Relaxed structures from a DFT study of OH adsorbed on Ir(211) precovered with 1.8 CH2CHCH2 per nm²

They can include metastable forms and reference structures, such as a clean host or a free molecule. Learned potentials proposed many of the starting structures, and made any amorphous part.

A slab (C6H11Ir72O), relaxed in rev-vdW-DF2 with the first 36 atoms held:
90
Lattice="10.5678 0 0 -2.1136 10.3543 0 0 0 25" pbc="T T F"
Ir 9.511 0.863 6
Ir 7.397 2.589 6
Ir 5.284 4.314 6
Ir 3.17 6.04 6
Ir 1.057 7.766 6
Ir -1.057 9.492 6
Ir 3.523 0 6.788
Ir 1.409 1.726 6.788
Ir -0.705 3.451 6.788
Ir 7.75 5.177 6.788
Ir 5.636 6.903 6.788
Ir 3.523 8.629 6.788
Ir 5.988 0.863 7.575
Ir 3.875 2.589 7.575
Ir 1.761 4.314 7.575
Ir -0.352 6.04 7.575
Ir 8.102 7.766 7.575
Ir 5.988 9.492 7.575
Ir 0 0 8.363
Ir 8.454 1.726 8.363
Ir 6.341 3.451 8.363
Ir 4.227 5.177 8.363
Ir 2.114 6.903 8.363
Ir 0 8.629 8.363
Ir 2.466 0.863 9.151
Ir 0.352 2.589 9.151
Ir 8.806 4.314 9.151
Ir 6.693 6.04 9.151
Ir 4.579 7.766 9.151
Ir 2.466 9.492 9.151
Ir 7.045 0 9.938
Ir 4.932 1.726 9.938
Ir 2.818 3.451 9.938
Ir 0.705 5.177 9.938
Ir -1.409 6.903 9.938
Ir 7.045 8.629 9.938
Ir 9.495 0.841 10.714
Ir 7.385 2.573 10.711
Ir 5.267 4.294 10.719
Ir 3.154 6.016 10.714
Ir 1.04 7.742 10.709
Ir -1.075 9.47 10.716
Ir 1.398 1.704 11.46
Ir 9.852 3.435 11.458
Ir 7.736 5.157 11.461
Ir 5.624 6.886 11.457
Ir 3.507 8.605 11.455
Ir 1.392 10.335 11.458
Ir 5.992 0.874 12.254
Ir 3.88 2.598 12.318
Ir 1.782 4.317 12.272
Ir -0.347 6.069 12.301
Ir 8.103 7.784 12.28
Ir 5.998 9.505 12.31
Ir 0.015 0.013 13.126
Ir 8.471 1.743 13.127
Ir 6.351 3.463 13.13
Ir 4.236 5.196 13.127
Ir 2.123 6.905 13.124
Ir 0.004 8.632 13.122
Ir 2.465 0.833 13.772
Ir 0.349 2.57 13.773
Ir 8.809 4.302 13.784
Ir 6.676 6.023 13.769
Ir 4.567 7.757 13.772
Ir 2.438 9.448 13.763
Ir 4.898 1.651 14.52
Ir 0.665 5.086 14.539
Ir 4.883 10.305 14.523
Ir 2.806 3.404 14.585
Ir 9.106 6.828 14.55
Ir 6.974 8.604 14.573
O 6.196 1.11 16.12
H 6.805 1.862 16.267
C 2.71 4.653 16.44
H 3.634 5.24 16.401
H 8.3 10.113 16.385
C 1.448 5.407 16.462
C -1.134 7.572 16.487
H -0.404 8.393 16.458
C 7.556 9.313 16.483
H 1.577 6.487 16.613
C 8.041 7.966 16.617
C 2.8 3.26 16.736
H 7.36 7.226 17.047
H 1.907 2.733 17.088
H 3.743 2.861 17.114
H 0.69 4.986 17.143
H -0.826 6.742 17.131
H 6.672 9.584 17.067

A slab (C6H11Ir72O), relaxed in rev-vdW-DF2 with the first 36 atoms held:
90
Lattice="10.5678 0 0 -2.1136 10.3543 0 0 0 25" pbc="T T F"
Ir 9.511 0.863 6
Ir 7.397 2.589 6
Ir 5.284 4.314 6
Ir 3.17 6.04 6
Ir 1.057 7.766 6
Ir -1.057 9.492 6
Ir 3.523 0 6.788
Ir 1.409 1.726 6.788
Ir -0.705 3.451 6.788
Ir 7.75 5.177 6.788
Ir 5.636 6.903 6.788
Ir 3.523 8.629 6.788
Ir 5.988 0.863 7.575
Ir 3.875 2.589 7.575
Ir 1.761 4.314 7.575
Ir -0.352 6.04 7.575
Ir 8.102 7.766 7.575
Ir 5.988 9.492 7.575
Ir 0 0 8.363
Ir 8.454 1.726 8.363
Ir 6.341 3.451 8.363
Ir 4.227 5.177 8.363
Ir 2.114 6.903 8.363
Ir 0 8.629 8.363
Ir 2.466 0.863 9.151
Ir 0.352 2.589 9.151
Ir 8.806 4.314 9.151
Ir 6.693 6.04 9.151
Ir 4.579 7.766 9.151
Ir 2.466 9.492 9.151
Ir 7.045 0 9.938
Ir 4.932 1.726 9.938
Ir 2.818 3.451 9.938
Ir 0.705 5.177 9.938
Ir -1.409 6.903 9.938
Ir 7.045 8.629 9.938
Ir 9.495 0.841 10.719
Ir 7.385 2.573 10.715
Ir 5.266 4.294 10.719
Ir 3.155 6.016 10.715
Ir 1.04 7.745 10.706
Ir -1.077 9.471 10.715
Ir 1.398 1.708 11.459
Ir 9.849 3.435 11.46
Ir 7.736 5.159 11.46
Ir 5.621 6.889 11.459
Ir 3.508 8.605 11.457
Ir 1.389 10.336 11.457
Ir 5.997 0.873 12.261
Ir 3.88 2.599 12.319
Ir 1.779 4.317 12.274
Ir -0.334 6.063 12.282
Ir 8.101 7.783 12.274
Ir 5.997 9.499 12.319
Ir 0.018 0.013 13.131
Ir 8.472 1.741 13.132
Ir 6.352 3.472 13.132
Ir 4.236 5.198 13.131
Ir 2.114 6.904 13.121
Ir 0.001 8.629 13.121
Ir 2.462 0.832 13.771
Ir 0.349 2.568 13.774
Ir 8.811 4.319 13.785
Ir 6.674 6.033 13.774
Ir 4.55 7.756 13.771
Ir 2.431 9.449 13.763
Ir 4.895 1.654 14.522
Ir 0.655 5.088 14.54
Ir 9.081 6.837 14.54
Ir 4.869 10.304 14.522
Ir 2.805 3.402 14.588
Ir 7 8.607 14.588
O 6.177 1.093 16.13
H 6.787 1.841 16.292
C 2.664 4.676 16.444
H 3.58 5.275 16.393
C 8.279 8.724 16.443
H -1.882 9.74 16.389
C 1.395 5.416 16.475
C -1.312 7.626 16.475
H 1.516 6.496 16.63
H -0.277 7.959 16.631
C 2.782 3.284 16.739
C 6.892 8.565 16.739
H 1.9 2.74 17.092
H 3.733 2.908 17.121
H 0.635 4.989 17.149
H 8.987 6.797 17.149
H 6.533 7.594 17.095
H 6.336 9.424 17.12

A slab (C6H11Ir72O), relaxed in rev-vdW-DF2 with the first 36 atoms held:
90
Lattice="10.5678 0 0 -2.1136 10.3543 0 0 0 25" pbc="T T F"
Ir 9.511 0.863 6
Ir 7.397 2.589 6
Ir 5.284 4.314 6
Ir 3.17 6.04 6
Ir 1.057 7.766 6
Ir -1.057 9.492 6
Ir 3.523 0 6.788
Ir 1.409 1.726 6.788
Ir -0.705 3.451 6.788
Ir 7.75 5.177 6.788
Ir 5.636 6.903 6.788
Ir 3.523 8.629 6.788
Ir 5.988 0.863 7.575
Ir 3.875 2.589 7.575
Ir 1.761 4.314 7.575
Ir -0.352 6.04 7.575
Ir 8.102 7.766 7.575
Ir 5.988 9.492 7.575
Ir 0 0 8.363
Ir 8.454 1.726 8.363
Ir 6.341 3.451 8.363
Ir 4.227 5.177 8.363
Ir 2.114 6.903 8.363
Ir 0 8.629 8.363
Ir 2.466 0.863 9.151
Ir 0.352 2.589 9.151
Ir 8.806 4.314 9.151
Ir 6.693 6.04 9.151
Ir 4.579 7.766 9.151
Ir 2.466 9.492 9.151
Ir 7.045 0 9.938
Ir 4.932 1.726 9.938
Ir 2.818 3.451 9.938
Ir 0.705 5.177 9.938
Ir -1.409 6.903 9.938
Ir 7.045 8.629 9.938
Ir 9.495 0.841 10.713
Ir 7.385 2.574 10.707
Ir 5.266 4.294 10.714
Ir 3.152 6.017 10.716
Ir 1.038 7.742 10.713
Ir -1.076 9.469 10.716
Ir 1.394 1.706 11.459
Ir 9.85 3.434 11.46
Ir 7.735 5.161 11.46
Ir 5.62 6.885 11.459
Ir 3.505 8.607 11.456
Ir 1.391 10.333 11.456
Ir 5.994 0.87 12.248
Ir 3.884 2.598 12.305
Ir 1.785 4.318 12.28
Ir -0.337 6.061 12.318
Ir 8.101 7.789 12.279
Ir 5.995 9.503 12.305
Ir 0.013 0.014 13.124
Ir 8.462 1.74 13.123
Ir 6.353 3.462 13.123
Ir 4.238 5.193 13.124
Ir 2.126 6.907 13.129
Ir 0.003 8.642 13.126
Ir 2.463 0.854 13.773
Ir 0.336 2.569 13.768
Ir 8.796 4.301 13.784
Ir 6.677 6.022 13.769
Ir 4.57 7.761 13.773
Ir 2.435 9.454 13.763
Ir 4.896 1.663 14.517
Ir 0.649 5.091 14.549
Ir 9.093 6.836 14.549
Ir 4.878 10.308 14.518
Ir 2.818 3.383 14.581
Ir 6.974 8.614 14.578
O 6.213 1.137 16.106
H 6.827 1.889 16.233
H 4.086 4.959 16.385
H -0.479 8.447 16.447
H 8.251 10.19 16.373
C 3.491 4.046 16.492
C 1.339 5.428 16.507
H 1.953 6.339 16.528
C -1.217 7.634 16.476
C 7.501 9.399 16.484
C 2.073 4.173 16.634
C 7.962 8.05 16.622
H 3.986 3.235 17.032
H 6.608 9.688 17.043
H 1.525 3.328 17.063
H -0.921 6.822 17.148
H 7.278 7.322 17.068
H 0.466 5.495 17.164

A slab (C6H11Ir72O), relaxed in rev-vdW-DF2 with the first 36 atoms held:
90
Lattice="10.5678 0 0 -2.1136 10.3543 0 0 0 25" pbc="T T F"
Ir 9.511 0.863 6
Ir 7.397 2.589 6
Ir 5.284 4.314 6
Ir 3.17 6.04 6
Ir 1.057 7.766 6
Ir -1.057 9.492 6
Ir 3.523 0 6.788
Ir 1.409 1.726 6.788
Ir -0.705 3.451 6.788
Ir 7.75 5.177 6.788
Ir 5.636 6.903 6.788
Ir 3.523 8.629 6.788
Ir 5.988 0.863 7.575
Ir 3.875 2.589 7.575
Ir 1.761 4.314 7.575
Ir -0.352 6.04 7.575
Ir 8.102 7.766 7.575
Ir 5.988 9.492 7.575
Ir 0 0 8.363
Ir 8.454 1.726 8.363
Ir 6.341 3.451 8.363
Ir 4.227 5.177 8.363
Ir 2.114 6.903 8.363
Ir 0 8.629 8.363
Ir 2.466 0.863 9.151
Ir 0.352 2.589 9.151
Ir 8.806 4.314 9.151
Ir 6.693 6.04 9.151
Ir 4.579 7.766 9.151
Ir 2.466 9.492 9.151
Ir 7.045 0 9.938
Ir 4.932 1.726 9.938
Ir 2.818 3.451 9.938
Ir 0.705 5.177 9.938
Ir -1.409 6.903 9.938
Ir 7.045 8.629 9.938
Ir 9.498 0.844 10.713
Ir 7.381 2.569 10.716
Ir 5.266 4.295 10.712
Ir 3.151 6.02 10.714
Ir 1.036 7.74 10.722
Ir -1.078 9.473 10.713
Ir 1.395 1.712 11.453
Ir 9.847 3.436 11.461
Ir 7.734 5.156 11.459
Ir 5.618 6.884 11.456
Ir 3.505 8.613 11.456
Ir 1.386 10.33 11.462
Ir 5.996 0.875 12.276
Ir 3.903 2.601 12.297
Ir 1.764 4.33 12.268
Ir -0.345 6.044 12.328
Ir 8.121 7.77 12.271
Ir 5.977 9.516 12.273
Ir 0.013 0.016 13.146
Ir 8.463 1.737 13.12
Ir 6.343 3.461 13.121
Ir 4.236 5.191 13.117
Ir 2.124 6.91 13.133
Ir 0.002 8.638 13.113
Ir 2.45 0.863 13.78
Ir 0.333 2.566 13.768
Ir 8.779 4.307 13.776
Ir 6.698 6.041 13.778
Ir 4.558 7.751 13.772
Ir 2.453 9.47 13.768
Ir 4.864 1.655 14.549
Ir 2.747 3.39 14.533
Ir 6.972 8.574 14.477
Ir 0.673 5.109 14.577
Ir 9.082 6.873 14.568
Ir 4.921 10.282 14.564
H 8.268 1.537 16.362
C 2.92 4.235 16.448
O -1.06 7.519 16.36
H -1.299 8.464 16.434
C 7.645 0.642 16.469
C 5.545 2.107 16.483
H 6.193 2.993 16.456
C 1.845 5.242 16.47
H 2.14 6.296 16.51
C 6.227 0.827 16.611
H 3.929 4.652 16.566
C 0.484 4.903 16.719
H 5.651 0.007 17.048
H 0.243 3.871 16.993
H 5.99 10.192 17.05
H 4.675 2.232 17.138
H 2.745 3.388 17.133
H -0.186 5.671 17.108
